DFT results

1. amorphous Fe57B25Nb18: r2SCAN (remark: a learned potential made the glass; this method failed its lab check) vibrational thermal conductivity at 300 K 0.75 W/(m K)
2. amorphous Fe₆₇.₅V₇.₅P₁₅C₁₀ (at.%): r2SCAN (remark: a learned potential made the glass; this method failed its lab check) vibrational thermal conductivity at 300 K 0.84 W/(m K)
3. amorphous Fe₇₈W₅P₁₇ (at.%): r2SCAN (remark: a learned potential made the glass; this method failed its lab check) vibrational thermal conductivity at 300 K 0.78 W/(m K)
4. amorphous Co₅₆Zr₁₂B₁₁P₂₁ (at.%): r2SCAN (remark: a learned potential made the glass; this method failed its lab check) vibrational thermal conductivity at 300 K 0.69 W/(m K)
5. amorphous Fe56Co20Zr13B11: r2SCAN (remark: a learned potential made the glass; this method failed its lab check) vibrational thermal conductivity at 300 K 0.80 W/(m K)
6. amorphous Fe₅₁Co₃₆Nb₁₃ (at.%): r2SCAN (remark: a learned potential made the glass; some cells are partly ordered; this method failed its lab check) vibrational thermal conductivity at 300 K 0.88 W/(m K)
7. amorphous Co₇₃Ta₁₂Si₉P₆ (at.%): r2SCAN (remark: a learned potential made the glass; some cells are partly ordered; this method failed its lab check) vibrational thermal conductivity at 300 K 0.71 W/(m K)
8. amorphous Mg₄₅Fe₃₆Zr₁₉ (at.%): r2SCAN (remark: a learned potential made the glass; the alloy has partly unmixed; this method failed its lab check) vibrational thermal conductivity at 300 K 0.58 W/(m K)
9. amorphous Fe₅₇Zr₈B₃₅ (at.%): r2SCAN (remark: a learned potential made the glass; this method failed its lab check) vibrational thermal conductivity at 300 K 0.75 W/(m K)
10. amorphous Fe₆₉B₃₁ (at.%): r2SCAN (remark: a learned potential made the glass; this method failed its lab check) vibrational thermal conductivity at 300 K 0.88 W/(m K)
11. amorphous Ti₅₉Zr₂₄Co₁₇ (at.%): r2SCAN (remark: a learned potential made the glass; this method failed its lab check) vibrational thermal conductivity at 300 K 0.73 W/(m K)
12. amorphous Co53B26Fe21: r2SCAN (remark: a learned potential made the glass; this method failed its lab check) vibrational thermal conductivity at 300 K 0.92 W/(m K)